{"compound": "BaSbAs", "space_group": "Amm2", "system": "at 1.5 GPa", "method": "r²SCAN", "maximum first-shell Sb–neighbour separation r_max [Å]": 3.647, "relative volume change [%]": -3.515}
{"compound": "GaAlAsSb", "space_group": "Pmc21", "method": "HSE06", "maximum first-shell Sb–neighbour separation r_max [Å]": 2.651}
{"compound": "In4GaAsSb4", "space_group": "Imm2", "method": "r²SCAN", "maximum first-shell Sb–neighbour separation r_max [Å]": 2.820}
{"compound": "K2AgSb", "space_group": "Cmcm", "system": "-1.5% uniaxial strain along [100]", "method": "r²SCAN", "maximum first-shell Sb–neighbour separation r_max [Å]": 2.704, "avg. transverse strain εT [%]": 0.206}
{"compound": "ScSbO4", "space_group": "Cmmm", "system": "+0.8% uniaxial strain along [010]", "method": "r²SCAN", "maximum first-shell Sb–neighbour separation r_max [Å]": 2.031, "avg. transverse strain εT [%]": -0.083}
{"compound": "In2AlPSb2", "space_group": "Cm", "system": "at 1 GPa", "method": "HSE06", "maximum first-shell Sb–neighbour separation r_max [Å]": 2.813, "relative volume change [%]": -1.719}
{"compound": "Ir2SbAsSe2", "space_group": "P21", "system": "-0.75% uniaxial strain along [001]", "method": "r²SCAN", "maximum first-shell Sb–neighbour separation r_max [Å]": 2.581, "avg. transverse strain εT [%]": 0.139}
{"compound": "Ga5P4Sb", "space_group": "Imm2", "system": "+0.5% biaxial strain in the (100) plane", "method": "HSE06", "maximum first-shell Sb–neighbour separation r_max [Å]": 2.625, "strain perpendicular to the (100) plane [%]": -0.249}
{"compound": "SbTe5", "space_group": "P2/m", "system": "+2% biaxial strain in the (001) plane", "method": "r²SCAN", "maximum first-shell Sb–neighbour separation r_max [Å]": 3.154, "strain perpendicular to the (001) plane [%]": -2.764}
{"compound": "Ca2BiSb2", "space_group": "Immm", "system": "-2.4% biaxial strain in the (100) plane", "method": "r²SCAN", "maximum first-shell Sb–neighbour separation r_max [Å]": 3.351, "strain perpendicular to the (100) plane [%]": 2.202}